A Si atom (bonded to 3 Si at 2.32 to 2.36 Å; 2.1 Å from the defect's centre; 4.6 Å into the Si from the interface) at a Si vacancy (charge -2; 3.4 Å into the Si from the interface) in a stack of SiO2/Si(001) (model 3) was studied in r2SCAN ΔSCF on HSE06 geometries (remark: atoms' shifts narrowly missed their lab check; one small model of the interface; the frozen core made Si's shifts 12% too large in test molecules; not converged with the cell's size), where its Si 2p BE shift vs. the same atom without the defect equals -1.21 eV.